Calculated properties

The point defect Hᵢ in h-boron nitride (No. 194) (at the measured lattice, charge -1, atom: B with 1 H at 1.21 Å and 3 N at 1.54 Å, 1.2 Å from the defect) was studied in PBEsol ΔSCF on r2SCAN geometries (remark: such values missed their lab check, which had only other elements), where its ΔEB(B 1s) relative to the perfect crystal equals -2.54 eV.